{"formula": "pseudomorphic Ag film on Ru(0001)", "case": "2 monolayers", "xc": "r2SCAN+rVV10", "work function Φ [eV]": 4.70, "minimum first-layer–substrate Ru distance [Å]": 2.88, "mean Bader charge per first-layer atom [e]": -0.01, "unsigned Hirshfeld spin moment per atom in the outermost layer [μB]": 0.00, "first moment of the top layer's d-projected DOS relative to E_F [eV]": -4.67}
{"formula": "IrAl", "sg": "Pm-3m", "case": "free-standing (110) nanofilm (thickness 2.33 nm), 11 atomic layers", "xc": "RPBE on rescaled r2SCAN geometries", "remark": "this method missed its lab check on elements' work functions", "work function [eV]": 4.91}
{"formula": "W", "sg": "Im-3m", "case": "isolated [111] wire in vacuum, 0.86 nm in diameter,, 10 atoms per repeat", "xc": "PBEsol on rescaled r2SCAN geometries", "remark": "this method missed its lab check on elements' work functions", "work function [eV]": 4.34}
{"formula": "CH₃O adsorbed on Ni(111)", "case": "0.85 nm² cell", "xc": "rev-vdW-DF2", "work function of the adsorbate-covered surface at 9.4 per nm² [eV]": 3.27, "Bader net charge per adsorbed species (mean) at 9.4/nm² [e]": -0.54, "work function of the adsorbate-covered surface at 10.6 per nm² [eV]": 3.62, "Bader net charge per adsorbed species (mean) at 10.6/nm² [e]": -0.53}
{"formula": "Al-terminated Al₃Ta(110) with an adlayer of H atoms", "case": "1.4 nm² cell", "xc": "rev-vdW-DF2", "work function of the adsorbate-covered surface at 10.8 per nm² [eV]": 4.38, "Bader net charge per adsorbed species (mean) at 10.8/nm² [e]": -0.72, "work function of the adsorbate-covered surface at 12.9 per nm² [eV]": 4.20, "Bader net charge per adsorbed species (mean) at 12.9/nm² [e]": -0.72}
{"formula": "RhAl", "sg": "Pm-3m", "case": "isolated [110] wire in vacuum, 0.8 nm in diameter,, 16 atoms per repeat, as Al8Rh8", "xc": "PBEsol on rescaled r2SCAN geometries", "remark": "this method missed its lab check on elements' work functions", "work function [eV]": 4.31}
{"formula": "an adlayer of atomic I on Ir(111)", "case": "1.03 nm² cell", "xc": "rev-vdW-DF2", "work function of the adsorbate-covered surface at 3.9 per nm² [eV]": 4.31, "Bader net charge per adsorbed species (mean) at 3.9/nm² [e]": 0.00, "work function of the adsorbate-covered surface at 4.8 per nm² [eV]": 4.37, "Bader net charge per adsorbed species (mean) at 4.8/nm² [e]": -0.03, "work function of the adsorbate-covered surface at 5.8 per nm² [eV]": 4.55, "Bader net charge per adsorbed species (mean) at 5.8/nm² [e]": -0.04}
{"formula": "single Cr adatom on suspended graphene with a Stone–Wales (55-77) defect", "case": "where it lands, in a periodic sheet of 72 atoms", "xc": "r2SCAN+rVV10", "remark": "the atom heals the defect", "electron work function at the surface on the atom's side [eV]": 4.06}
{"formula": "NiAl", "sg": "Pm-3m", "case": "free-standing (110) nanofilm (thickness 1.21 nm), 6 atomic layers, with 8.6 O atoms/nm² adsorbed in an ordered layer on the top face", "xc": "PBEsol on rescaled r2SCAN geometries", "remark": "this method missed its lab check on elements' work functions", "work function Φ averaged over both faces [eV]": 5.23}
{"formula": "NiSi₂", "sg": "Fm-3m", "case": "free-standing (111) nanofilm (thickness 0.31 nm), 3 atomic layers, both faces Si-terminated and cut 0.78 Å above the next Ni layer", "xc": "PBEsol on rescaled r2SCAN geometries", "remark": "this method missed its lab check on elements' work functions", "work function [eV]": 4.43}
{"formula": "O adlayer on the mixed Al/Sc-terminated Al₃Sc(111) surface", "case": "1.16 nm² cell", "xc": "rev-vdW-DF2", "remark": "lies above a mixture of thinner and denser layers in rev-vdW-DF2", "work function of the adsorbate-covered surface at 3.4 per nm² [eV]": 4.42, "Bader net charge per adsorbed species (mean) at 3.4/nm² [e]": -1.66, "work function of the adsorbate-covered surface at 6.9 per nm² [eV]": 4.53, "Bader net charge per adsorbed species (mean) at 6.9/nm² [e]": -1.67, "work function of the adsorbate-covered surface at 10.3 per nm² [eV]": 4.80, "Bader net charge per adsorbed species (mean) at 10.3/nm² [e]": -1.65}
{"formula": "an adlayer of atomic Cl on N-terminated ε-TaN(10-11)", "case": "1.12 nm² cell", "xc": "rev-vdW-DF2", "remark": "the surface itself rearranges; at best metastable in rev-vdW-DF2; a forced packing, past saturation", "work function of the adsorbate-covered surface at 14.3 per nm² [eV]": 5.97, "Bader net charge per adsorbed species (mean) at 14.3/nm² [e]": -0.50}